Computed values

At the HSE level, NiB in Cmcm (+6.75% shear strain between [100] and [010]) shows a density of states within about 0.2 eV of the Fermi level of 0.194 states/eV per atom, a mean Fermi velocity of 6.739 10⁵ m/s, an energy relative to the unstrained cell of 16.28 meV/atom and a shear stress of 9.875 GPa.